HSE06 hybrid DFT predicts that ordered Ga2S0.5Se0.5Te2 (R3m, no. 160) (in the Sb4SSeTe4 lattice) has a calculated electronic band gap of 0.00 eV. SevenNet-l3i5 (machine-learned potential) gives ZrHf4Co (P4/mmm, no. 123) a formation energy per atom of -0.13 eV per atom.